DFT results

Hf₀.₅Zr₀.₅O₂ + 9.38 at.% Pb (cation basis), orthorhombic Pbca, antipolar, with 4.69% of O sites empty to balance the dopant charge, zero stress, one Zr₁₅Hf₁₄Pb₃O₆₁ special quasirandom structure (SQS) / r²SCAN+rVV10 / Bader charge of Pb (average): 1.36 e / Bader charge of Hf (average): 2.71 e / Bader charge of Zr (average): 2.68 e / Bader charge of O (average): -1.35 e